Computed values

[a fit to the RPA's screening (on r2SCAN's bands)] ZnAlSbTe (R3m): inverse range of the dielectric screening = 1.15 Å⁻¹
[a fit to the RPA's screening (on r2SCAN's bands)] Rb2AgTaS4 (Fddd): inverse range of the dielectric screening = 1.21 Å⁻¹
[a fit to the RPA's screening (on r2SCAN's bands)] NaYTe2 (R-3m): inverse range of the dielectric screening = 1.15 Å⁻¹
[a fit to the RPA's screening (on r2SCAN's bands)] Rb2HgSnSe4 (I-42m): inverse range of the dielectric screening = 1.18 Å⁻¹
[a fit to the RPA's screening (on r2SCAN's bands)] Ag2ZnSnS4 (I-42m): inverse range of the dielectric screening = 1.24 Å⁻¹
[a fit to the RPA's screening (on r2SCAN's bands)] ZrSiO4 (I4_1/amd): inverse range of the dielectric screening = 1.46 Å⁻¹
[a fit to the RPA's screening (on r2SCAN's bands)] HfSnO4 (P2/c): inverse range of the dielectric screening = 1.46 Å⁻¹
[a fit to the RPA's screening (on r2SCAN's bands)] α-Bi2O3 (P2_1/c): inverse range of the dielectric screening = 1.29 Å⁻¹
[a fit to the RPA's screening (on r2SCAN's bands)] inverse spinel MgIn2S4 (Imma): inverse range of the dielectric screening = 1.25 Å⁻¹
[a fit to the RPA's screening (on r2SCAN's bands)] orthorhombic BeSiN2: inverse range of the dielectric screening = 1.50 Å⁻¹
[a fit to the RPA's screening (on r2SCAN's bands)] InNbO4 (P2/c): inverse range of the dielectric screening = 1.44 Å⁻¹
[a fit to the RPA's screening (on r2SCAN's bands)] AgZnGaS3 (I-42d): inverse range of the dielectric screening = 1.27 Å⁻¹
[a fit to the RPA's screening (on r2SCAN's bands)] C4S2F12 (P2_1/c): inverse range of the dielectric screening = 1.41 Å⁻¹
[a fit to the RPA's screening (on r2SCAN's bands)] ZnSc2O4 spinel: inverse range of the dielectric screening = 1.43 Å⁻¹
[a fit to the RPA's screening (on r2SCAN's bands)] Ti2SnO6 (P-31m): inverse range of the dielectric screening = 1.45 Å⁻¹
[a fit to the RPA's screening (on r2SCAN's bands)] ordered Mg0.25Cd0.25Zn0.5Te (I-42m): inverse range of the dielectric screening = 1.13 Å⁻¹